First-principles data

Sr3RhPt2 [P63/mcm]
functional: GGA-PBEsol
formation energy: -0.51 eV per atom

Br6 In3 Li1 [P2<sub>1</sub>/c, monoclinic]
functional: HSE
theoretical least direct gap: 2.30 eV